Simulation summary

Within transition-state theory on r²SCAN+rVV10, the etch step (*O)3SiF + Cl2(g) → (*O)2SiClF + *OCl (Cl2 breaking the Si-O back bond) on α-quartz SiO2(10-10) with 7.6 vicinal silanols per nm² (simulation box with 1.31 nm² in-plane area) (remark: this method missed its lab check on barriers; a lower path may exist; the reference surface relaxed to a lower form) is found to have a common logarithm of the rate in s⁻¹ per empty site for crossing the barrier from the gas at 1 Torr and 25 °C of -54.6, a common logarithm of the rate in s⁻¹ per empty site for crossing the barrier from the gas at 1 Torr and 250 °C of -30.1, a common logarithm of the rate in s⁻¹ per empty site for crossing the barrier from the gas at 1 Torr and 600 °C of -16.9, a log10 of the rate constant in s⁻¹ for passage from the adsorbed state through the TS at 25 °C of -50.4, a log10 of the rate constant in s⁻¹ for passage from the adsorbed state through the TS at 250 °C of -23.6 and a log10 of the rate constant in s⁻¹ for passage from the adsorbed state through the TS at 600 °C of -9.3. diamond(100)-(2×1), with one H on each dimer atom, after replacing 4.0 H per nm² by Br (1.01 nm² cell) was studied in r²SCAN+rVV10, where its Q_Bader (mean) of added Br bound to 1 C equals -0.18 e and its mean length of the Br-C bonds formed by added Br with C coordination number 1 equals 1.991 Å. An O atom (bonded to 4 In; 3.82 Å from the defect) at an O vacancy holding one H (charge -1; as H on metal; the missing O was bonded to 2 In and 1 Ga; nearest metals Ga at 1.5 Å, In at 2.0 Å, In at 2.6 Å, In at 3.2 Å and Ga at 3.2 Å) in amorphous In-Ga oxide (In:Ga = 2:1) was studied in DFT-r2SCAN (remark: not checked against measurements; a learned potential made the glass; it may ionize in a larger cell; metals trap two of the electrons, and in HSE06 such forms are almost never as stable as charge +1; without the cell's charged background, about 0.2 eV higher per unit of positive charge; with the core hole its sign may differ), where its initial-state O 1s core-level binding energy shift relative to the O average in the defect-free film equals -0.01 eV and its defect-induced initial-state shift in the O 1s binding energy of the same atom equals -0.06 eV. A surface Rh atom (bonded to 9 Rh, and to 2 C of the adsorbate; 0.2 Å above the adsorbate-free surface's top heavy atom; one of 2 alike) beside intact adsorbed CoCp2 on bare Rh(111) surface (coverage 1.01 × 10¹⁴ cm⁻²) was studied in PBEsol ΔSCF on r²SCAN+rVV10 geometries (remark: its lab check passed, but had no case like this; partly dissociated, with a bond stretched by over 18%; includes a rearrangement of the slab), where its Rh 3d5/2 core-level binding energy relative to EF (calibrated against one experimental peak) equals 307.16 eV and its rhodium 3d5/2 core-electron binding energy shift (ΔCEBE) from the same level in the substrate equals -0.06 eV. A Mg–Mg defect pair (Mg_Al–Mg_Al) in alpha-alumina (charge -1, spin 1/2, about C1 symmetry, nucleus: Mg with 6 O at 1.91 to 2.29 Å, part of the defect, 2.29 Å from the atom with the most spin) was studied in r²SCAN on HSE06 geometries (remark: the isotropic part lacks core polarization), where its A_iso(²⁵Mg) equals 1.98 MHz and its ²⁵Mg axial hyperfine parameter b (A∥ = a + 2b) equals -0.36 MHz. outward diffusion of F at the Si-terminated IrSi(011) surface (axes b < a < c, the most weakly bound atom of an adsorbed layer of 5.1 F atoms/nm² (4 per cell), with the others left on the surface, from its most stable site up to 2.15 Å deep to that on the surface) was studied in RPBE on rescaled rev-vdW-DF2 geometries (remark: not checked against measurements; a host atom moved far off its site; a lower route may have been missed), where its effective barrier for the overall process, ZPE not included equals 1.62 eV. Within DFT-HSE06, a H–Se defect pair (H_i–Se_As) in zinc-blende gallium arsenide (charge +1, spin 1/2, about C3v symmetry, nucleus: Ga with 4 As at 2.44 to 2.45 Å, 6.82 Å from the atom with the most spin, mean of 3 alike) (remark: this charge is never the stable one; the isotropic part lacks core polarization) is found to have a Fermi contact term for ⁶⁹Ga of 33.6 MHz and a ⁶⁹Ga anisotropic hyperfine parameter b (A∥ = a + 2b) of 3.05 MHz. Within PBEsol on r²SCAN geometries, La incorporated on the Si sublattice in NiSi (nickel monosilicide) [Pnma, no. 62] (rich limits from the elemental reference phases or the onset of spontaneous vacancy formation, neglecting secondary compound phases) (remark: not checked against measurements; may not be converged with the cell's size) is found to have a solution energy of La under Ni-rich conditions, relative to bulk La of 1.60 eV and a solution energy of La under Si-rich conditions, relative to bulk La of 2.78 eV. Within RPBE + harmonic transition-state theory on rescaled r²SCAN geometries and vibrations, interstitial P diffusion in RhSi (rhodium silicide) [Pnma, no. 62] (P on the Si site with that atom kicked out in the ground state, along the fastest diffusion direction, [010], PH3 and H2 at 1 bar each, assuming a dilute solution and no compound formation) (remark: not checked against measurements; the lowest interstitial has a host atom off its site, which may take a high barrier to reach; in the undisturbed crystal it would dissolve less, bind to vacancies more strongly and perhaps move faster; one saddle of the network is mostly a move of host atoms, with an assumed prefactor; one hop wasn't confirmed by a DFT saddle, so a barrier may be higher; reaching this path from the most stable site may cost more) is found to have a log₁₀[Φ/(atoms m⁻¹ s⁻¹)] at 100 °C of -24.1, a log₁₀[Φ/(atoms m⁻¹ s⁻¹)] at 400 °C of -3.4 and a log₁₀[Φ/(atoms m⁻¹ s⁻¹)] at 800 °C of 6.3. A Si–Be defect pair (Si_Al–Be_Al) in w-aluminum nitride (charge 0, C1 symmetry, local vibrational mode: the 2nd highest of 2, mostly of atoms other than the defect's Si and Be, in a phonon gap) was studied in DFT-r2SCAN (remark: its lab check passed, but had no case like this), where its harmonic wavenumber ν̃ equals 593 cm-1. The removal of one surface atom as MgCl2(g) on MgO(111) (hydroxylated, initial bridging OH: 13.1 nm⁻², HCl adsorbed: 6.6 nm⁻²) (periodic surface cell, 0.92 nm² in area) was studied in rev-vdW-DF2//r²SCAN+rVV10 (remark: not checked against measurements; a rebuilt layer, which a real surface needn't reach; an upper bound), where its ΔE_removal at the most favorable site found, with any ligands drawn from the surface equals 2.74 eV. A surface Ga atom (bonded to 3 O, and to Mo of the adsorbate; level with the adsorbate-free surface's top heavy atom) beside intact adsorbed Mo(CO)6 on clean β-Ga2O3(010) slab (coverage 0.73 × 10¹⁴ cm⁻²) was studied in PBEsol ΔSCF on r²SCAN+rVV10 geometries (remark: its lab check passed, but had no case like this; the surface is metastable, as it has a lower form), where its gallium 2p3/2 core-electron binding energy shift (ΔCEBE) from the same level in the substrate equals 0.78 eV. Sn incorporated on the Al sublattice in rhombohedral perovskite lanthanum aluminate (M_tot = 1 μ_B at q = 0, M_tot = 0 μ_B at q = -1) was studied in HISS (remark: one charge is never the lowest (negative U); such values missed their lab check), where its relaxation energy in charge state 0, from the equilibrium geometry of charge state -1 equals 1.59 eV, its Huang-Rhys parameter for charge state 0, from the relaxed geometry of charge state -1 equals 44, its effective phonon energy ħΩ in charge state 0, along the 0/-1 configuration coordinate equals 31 meV, its effective phonon energy ħΩ in charge state -1, along the 0/-1 configuration coordinate equals 35 meV and its spectral width of the emission at T = 0 K (h⁺ capture, initial q = -1) equals 0.61 eV. Within r²SCAN+rVV10, one Kr atom in amorphous phase of InGaZnO4 (guest stationary in the most stable position of one cell, its centre 1.67 Å from the nearest atom of the empty glass, nearest guest–host pair Kr–O at 2.75 Å) (remark: a learned potential made the glass; bonds of the glass change; the energy may include a settling of the glass) is found to have a q_Bader(Kr) of 0.01 e, a maximum displacement magnitude among the glass matrix atoms of 1.91 Å and a distortion energy of the glass matrix of 0.52 eV. the aqueous cleavage of the Si-O bond of Si(OH)3-OSi(OH)3 (a cluster model of SiO2) by acid hydrolysis with H3O⁺ (6 further explicit waters, etchant at 1 mol/L, associative path) was studied in ωB97M-V/C-PCM//B3LYP-D4 (remark: this method missed its lab check; a lower path may exist; probably too high, as the hydronium must stay beside the bond), where its effective activation Gibbs energy at 25 °C (maximum rise above the lowest preceding minimum, reactants included) equals 80.1 kJ/mol and its log10 of the per-bond transition state theory rate in s⁻¹ at 25 °C in 1 M etchant equals -1.2. an O vacancy with added H and F near the interface of orthorhombic Hf0.5Zr0.5O2(100) on amorphous SiO2 (located 0.7 Å inside the orthorhombic Hf0.5Zr0.5O2 layer from interface 1) was studied in TASK (remark: one site in one model; shallow levels aren't counted; its depth differs with its charge), where its equilibrium defect charge state for EF at the orthorhombic Hf0.5Zr0.5O2 VBM equals 2 e and its stable charge state (EF at CBM of orthorhombic Hf0.5Zr0.5O2) equals -2 e.